First-principles data

Formula; Symmetry; System; Functional; Remark; ΔEf(q = +5) with the Fermi energy at the VBM [eV]
3C-SiC; F-43m; interstitial As, in the growth that favours it most, with chemical potentials relative to the elements of 0 eV for As; r2SCAN with HSE06 band edges; "a lower state may be missing; an unsure finite-size correction; the guest may have taken a host atom's site; not checked against measurements"; 4.03